First-principles data

Q: What does LDA give for a 3-layer stack of α-In2Se3 (fourfold side down) in AbBcA CaAbC BcCaB stacking (stacking listed bottom to top, anions in uppercase) (remark: not checked against measurements; rough, as the gap is nearly or fully closed)?
A: The interlayer spacing between layers 1 and 2 from the bottom (nearest atomic planes) is 2.912 Å and the interlayer spacing between layers 2 and 3 from the bottom (nearest atomic planes) is 2.912 Å.